Computed values

Within r2SCAN, Ru at the Σ5 (310)[001] symmetric tilt grain boundary in fcc Cu (one solute atom per 0.81 nm²) (remark: this method missed its lab check) is found to have a segregation energy from a substitutional site in bulk Cu (negative if bound) (most stable site) of -0.28 eV.